RhPt3B2 (Pm, monoclinic) by DFT-r2SCAN -> interband ε2 (3 eV) 11, interband ε2 (5 eV) 10